Mg-Hf-Pd compound MgHfPd₂ (space group Cmmm) | LDA (VWN) | density of states within about 0.4 eV of the Fermi level: 0.614 states/eV per atom
TaNbPt2S6Se2 (space group Cm), -3% biaxial strain in the (001) plane | r2SCAN+D3(BJ) | density of states within about 0.4 eV of the Fermi level: 0.349 states/eV per atom | energy relative to the unstrained cell: 12.42 meV/atom | mean in-plane stress, positive in tension: -3.652 GPa
Ni₅PtB₆ (nickel platinum boride) (space group Cm) | r2SCAN | density of states within about 0.4 eV of the Fermi level: 0.273 states/eV per atom
cubic perovskite BaNbO3 (space group Pm-3m) | TPSS | density of states within about 0.4 eV of the Fermi level: 0.255 states/eV per atom
MgCdInBi (space group Pmmm) | LDA | density of states within about 0.4 eV of the Fermi level: 0.389 states/eV per atom | highest zone-centre vibration of the computed cell: 196.5 cm⁻¹
WZrMo₂S₈ (tungsten zirconium molybdenum sulfide) (space group P6̄m2) | rev-vdW-DF2 | density of states within about 0.4 eV of the Fermi level: 0.136 states/eV per atom
Ti₂NbSe₆ (titanium niobium selenide) (space group R3̄) | rVV10 | density of states within about 0.4 eV of the Fermi level: 0.528 states/eV per atom | shear modulus (Hill average): 25.34 GPa | Young's modulus (Hill average): 62.93 GPa | elastic constant C11: 117.0 GPa | elastic constant C12: 28.39 GPa | elastic constant C13: 15.21 GPa
ScZn2 (space group P6/mmm) | HSE06 | density of states within about 0.4 eV of the Fermi level: 0.483 states/eV per atom